First-principles data

HSE06 hybrid DFT predicts that Ag2FeKO8V2 (space group P-3) has a theoretical minimum direct band gap of 3.21 eV.